Computed values

O vacancy near the interface of SiO2 on 4H-SiC, polar (0001)/(000-1) faces, SiO2/4H-SiC interface #2 (C-face, (000-1)), 3.8 Å on the amorphous SiO2 side, bonded to 2 Si; r2SCAN (remark: one site in one model; shallow levels aren't counted); trap charge state in equilibrium with EF at Ev of 4H-SiC: 2 e; stable charge state at the CBM of 4H-SiC: 0.00 e